Computed values

IrNbMg2 (F-43m, No. 216), neutral point defect Mg_Nb, 64-atom host supercell by r²SCAN+rVV10 → calculated widest gap near the Fermi level 0.478 eV, calculated gap between filled and empty levels 0.000 eV
MgHf2Pd9 (P4/mmm), Zn substituting for Pd (site 2 of 4), 1 in 18 by MACE-MPA-0 (machine-learned potential) → substitution energy 0.7 eV
Mo5V6Ti, (010) thin film, thickness ≈ 13 Å, indexed as {110} in the underlying cubic cell by DFT (PBEsol) → lattice constant a 4.298 Å, lattice constant b 6.081 Å, mean distance to the nearest neighbour 2.567 Å, height between the outermost atoms 10.71 Å
ThSi2-type YSi2 (I41/amd), Ce substituting for Y, 1 in 10 by r²SCAN-L (remark: doubtful: it includes the strain energy of another functional's geometry) → substitution energy -0.5 eV
arsenic(V) sulfide (As2S5) (C2/c, No. 15), point defect Sn_As, on 1 of 8 sublattice sites by HSE06+D3(BJ) (remark: doubtful) → calculated widest gap near the Fermi level 1.196 eV [measured: undoped As2S5 (amorphous): optical gap = 2.2 eV (optical absorption edge)]
BiTe2 (C2/m) by HISS → calculated band gap 0.9 eV
Nb4Ta2C3N3 (P-3m1, No. 164), neutral point defect C_i, 48-atom host supercell, chemical potentials taken from the elemental phases by r2SCAN meta-GGA → formation energy 4.4 eV
NbTaCN (P6_3mc, No. 186), neutral point defect V_N, 32-atom host supercell by HSEsol → density of states within about 0.4 eV of the Fermi level 0.248 states/eV per atom
Al5Ga2InP8 (Pm, No. 6), point defect B_Al (site 3 of 5), on 1 of 10 sublattice sites by HSE06 hybrid DFT → calculated widest gap near the Fermi level 1.987 eV, calculated gap between filled and empty levels 1.987 eV
LaYbH2O4 (Pm) by HSE06 hybrid DFT (remark: doubtful: the cell and its end members may not have kept one structure) → energy of mixing from YbHO2 and LaHO2 in the P21/m structure 30.97 meV/atom
AlNi4Ta2Ge5 (I4/mmm, No. 139) by DFT (PBEsol) → calculated band gap 0.0 eV
Al4Co5Ta (P4/mmm, No. 123) by BLYP → density of states within about 0.2 eV of the Fermi level 0.395 states/eV per atom
NbHfO4 (P-42_1m, No. 113), neutral point defect V_Nb, 24-atom host supercell, chemical potentials taken from the elemental phases by r2SCAN meta-GGA (remark: doubtful: a missing or small moment may come from starting with too little spin, or none) → formation energy 4.4 eV
Cu2Ti (Fd-3m, No. 227), point defect Co_Cu, on 1 of 16 sublattice sites by DFT (PBEsol) (remark: doubtful) → density of states within about 0.4 eV of the Fermi level 1.113 states/eV per atom, spin polarisation near the Fermi level 30.70 %, net spin moment of the cell 11.13 μB, largest spin moment on one atom 1.055 μB
Cd4RbP2As (R-3m, No. 166) by BEEF-vdW → calculated gap between filled and empty levels 0.000 eV
SnAg4La (F-43m, No. 216) by HSE06 hybrid DFT (remark: doubtful: it includes the strain energy of another functional's geometry) → formation energy -0.3 eV/atom
La6AsS5 (C2/m) by MVS → density of states within about 0.4 eV of the Fermi level 0.478 states/eV per atom
MoNb2HfB4 (C2/m, No. 12) by SevenNet-l3i5 (machine-learned potential) → volume 13 Å³/atom
Ta5NbMo6 (Immm), (001) surface, 6.8 Å film by HSE12s → density of states within about 0.2 eV of the Fermi level 0.892 states/eV per atom
ZnCuTi4(110) (P4/mmm, No. 123), 6.2 Å thick film by r2SCAN meta-GGA → mean distance to the nearest neighbour 2.641 Å, distance between the film's outermost nuclei 4.053 Å, shortest distance between two atoms 2.566 Å
Cd3HgS3Se (Cm), In substituting for Hg, 1 in 4 by r²SCAN+D3(BJ) (remark: doubtful: it includes the strain energy of another functional's geometry) → substitution energy -0.3 eV
Ti6SnSb2 (P-62m), (10-10) surface, 18.6 Å film by r2SCAN meta-GGA → mean distance to the nearest neighbour 2.750 Å, distance between the film's outermost nuclei 16.84 Å, shortest distance between two atoms 2.652 Å
K2TeBr4I2 (C2/m, No. 12), neutral point defect I_Te, 36-atom host supercell, chemical potentials taken from the elemental phases by PBEsol+D3(BJ) (remark: doubtful: it includes the strain energy of another functional's geometry) → formation energy 1.6 eV
CaAg4Zn2 (I4/mmm) by BLYP → density of states within about 0.2 eV of the Fermi level 0.340 states/eV per atom
Ga7Ni3 (Im-3m, No. 229), neutral point defect V_Ni, 40-atom host supercell by r²SCAN+rVV10 → density of states within about 0.4 eV of the Fermi level 0.231 states/eV per atom
Y4AsSe3 (Cmmm, No. 65), neutral point defect V_Se (site 2 of 2), 32-atom host supercell, chemical potentials taken from the elemental phases by HSE06 hybrid DFT (remark: doubtful: it includes the strain energy of another functional's geometry) → formation energy 4.3 eV
BaHOBr(010) (Pnma, No. 62), 8.6 Å thick film by r2SCAN meta-GGA → distance between the film's outermost nuclei 7.935 Å, shortest distance between two atoms 0.964 Å
V2CaO5 (P2_1/m, No. 11) by PBEsol+DMFT → largest lasting moment of a d shell in the paramagnet 0.999 μB, largest instantaneous moment of a d shell 1.580 μB
Co7B3 (P6_3mc, No. 186), point defect Fe_Co (site 1 of 3), on 1 of 28 sublattice sites by PET-OMat-S (machine-learned potential) → substitution energy -0.1 eV
YLa2Mg(110) (P4mm, No. 99), 7.8 Å thick film by HSE06 hybrid DFT → density of states within about 0.2 eV of the Fermi level 1.105 states/eV per atom
Ni3AgSn3 (Cm) by PET-OMat-S (machine-learned potential) (remark: without LO-TO splitting) → highest zone-center phonon 237 cm-1
AgAu4Pd4(100) (I4/mmm, No. 139), 4.2 Å thick film by HSE06 hybrid DFT (remark: doubtful) → density of states within about 0.2 eV of the Fermi level 0.406 states/eV per atom